DFT results

1. perovskite potassium trifluorocobaltate(II): vdW-DF2 formation energy per atom -2.57 eV per atom